- Ca2Pd6As3 (space group P-62m), (10-10)-oriented surface, 18.9 Å thick film: HSEsol electron work function 3.84 eV
- ilmenite NiTiO3 (space group R-3): hybrid DFT (HSE06) (remark: not the ground state) calculated widest band gap in the vicinity of the Fermi level 3.931 eV, calculated occupied-unoccupied gap 3.931 eV, largest single-site spin moment (m_max) 1.733 μ_B; vs experimental value: ordered moment = 2.2 μB (trigonal, for Ni, 4.2 K)